Computed values

- GeSi₁₃ (R3m), under uniaxial strain of -1% in the [1-100] direction: GFN1-xTB (tight binding) ΔE vs. the undeformed cell 0.844 meV per atom, tension-positive uniaxial stress -1.223 GPa